single Ta-for-Rh substitution in the uppermost atomic plane of Rh(111) | rev-vdW-DF2 (remark: this method missed its lab check on pure metals) | substitution energy of Ta for Rh relative to bulk Ta and bulk Rh: -1.79 eV | E_segr from a like site at 4.3 Å depth to this site (negative if exothermic): 0.29 eV
Si/Ti-terminated (131) surface of C54-type TiSi2 containing one N-on-Ti point defect 4.6 Å deep, axes a < b < c, N relaxes off the site | BEEF-vdW on rescaled rev-vdW-DF2 geometries (remark: the same calculation in rev-vdW-DF2 missed its lab check on pure metals) | ΔE_sub (N from NH3(g) − 3/2 H2(g), Ti to Ti(s)): 4.46 eV
Ge in place of one Mo atom 1.4 Å below the Mo(100) surface | RPBE on rescaled rev-vdW-DF2 geometries (remark: the same calculation in rev-vdW-DF2 missed its lab check on pure metals; run without spin, though it may be magnetic) | substitution energy of Ge for Mo relative to bulk Ge and bulk Mo: 0.46 eV | E_segr from a like site at 4.6 Å depth to this site (negative if exothermic): -0.01 eV
Cu_Si defect 4.9 Å beneath the Ni/Si-terminated (111) surface of NiSi, axes b < a < c | rev-vdW-DF2 (remark: this method missed its lab check on pure metals) | substitution energy of Cu for Si relative to bulk Cu and bulk Si: 1.23 eV
one Ge atom filling a single Al vacancy in the top atomic layer of the Al-terminated (100) facet of RuAl | r²SCAN+rVV10 on rescaled rev-vdW-DF2 geometries (remark: the same calculation in rev-vdW-DF2 missed its lab check on pure metals) | substitution energy of Ge for Al relative to bulk Ge and bulk Al: 0.64 eV | E_segr from a like site at 5.8 Å depth to this site (negative if exothermic): 0.17 eV
substitutional Ta on one Si site 4.4 Å below the Si-terminated (112) surface of tetragonal MoSi2 | BEEF-vdW on rescaled rev-vdW-DF2 geometries (remark: the same calculation in rev-vdW-DF2 missed its lab check on pure metals) | substitution energy of Ta for Si relative to bulk Ta and bulk Si: 1.60 eV
one I atom filling a single Co vacancy 3.8 Å beneath the Si-terminated (111) facet of CoSi2 | rev-vdW-DF2 (remark: this method missed its lab check on pure metals; the thin clean slab is slightly more stable with its upper planes slid) | energy to replace cobalt with iodine, using ferromagnetic solid cobalt and gas-phase HI minus ½ H2 as reservoirs: 4.54 eV